Simulation summary

Crystal  Symmetry  Theory  Electrons per atom (filled shells, Ga 4s)  Band centre from the Fermi level (filled shells, Ga 4s) [eV]  Electrons per atom (filled shells, Ga 4p)  Band centre from the Fermi level (filled shells, Ga 4p) [eV]
LaAgGa  Imm2, No. 44  DFT-r2SCAN  1.2  -6.27  2.4  -1.93